crystal; space group; method; result
LaCuGeSe4; I-4; r2SCAN+rVV10; E_form -1.0 eV/atom
Ba2ZrGeO6; P63/mmc; r2SCAN meta-GGA; "theoretical density 6.43 g/cc; energy above the lowest-energy combination of other phases 11 meV per atom; cohesion energy 6.11 eV/atom"
RaSrTi2O6; Cmc21; r2SCAN meta-GGA; "theoretical density 6.19 g/cc; cohesion energy 6.29 eV/atom"
scandium iridium carbide (ScIr3C); Pm-3m; r2SCAN meta-GGA; "rigidity modulus 77 GPa; tensile modulus 212 GPa"